HfCrRuAl [No. 216], (110) surface, 11.0 Å film | HSE06 | magnetic moment per atom 0.73 μ_B/atom
Ru2Ni5Ge2Si2 [No. 156], neutral Vac_{Ni} center (next to 3 Ge, 5 Ni, 3 Ru and 3 Si), 33-atom cell | PBEsol | density of states within about 0.4 eV of the Fermi energy 0.628 states/eV per atom
ordered Zr0.375Ti0.625N [No. 22], C_{N} center (site 2 of 5), 1 in 16 | r2SCAN | lattice parameter a 6.223 Å | b-axis lattice constant 6.225 Å | unit-cell parameter c 17.54 Å | average distance from the dopant site to its 6 nearest neighbors 2.157 Å | change in average atomic volume 0.448 %
TaNb11, thin film exposing the (001) face, about 15 Å thick, with W for the outermost Nb | PBEsol | WF 4.14 eV
LaPdSi [No. 109], (110) surface, 12.0 Å film | MS-PBEl | density of states within about 0.2 eV of the Fermi energy 0.515 states/eV per atom
TaSn2 [No. 140], Al_{Sn} center, 1 in 16 | HSE06 | substitution energy E_sub 0.06 eV
CuAgB2C8N8 [No. 216] | SevenNet-l3i5 (machine-learned potential) | bulk modulus B 49 GPa
Ti3RhCo2Ir6 [P2/m] | HSE06 | volume per atom 13.4 Å³/atom
LiCa2TcH6 [Fm-3m], neutral H vacancy, 40-atom cell | r2SCAN+rVV10 | calculated largest energy gap near the Fermi level 0.989 eV | calculated HOMO-LUMO gap 0.989 eV
KAu3Sn3 [No. 59], (010) surface, 11.5 Å film | r2SCAN+SOC | density of states within about 0.2 eV of the Fermi energy 0.341 states/eV per atom
Zn4SeS2Te [No. 82] | PBEsol | CBM effective mass 0.13 m_0
Ca2Rh3Zn [No. 166], neutral Rh_{Zn} center, 24-atom cell, from the pure elements | r2SCAN | ΔEf 0.07 eV
Cd6HgTe7 [No. 1] | HSE06 | calculated largest energy gap near the Fermi level 1.255 eV | calculated HOMO-LUMO gap 1.255 eV
PtSbSe [No. 156], Ge_{Sb} center, 1 in 9 | HSE06 | substitution energy E_sub 0.55 eV
SrMg9Pd3 [P-1], neutral Pd vacancy (next to 10 Mg), 26-atom cell | vdW-DF-cx | density of states within about 0.4 eV of the Fermi energy 0.451 states/eV per atom
LiNbO3-type SnZnO₃, B on the Zn site, 1 in 8 | LDA (remark: doubtful: it includes the strain energy of another functional's geometry) | substitution energy E_sub 0.01 eV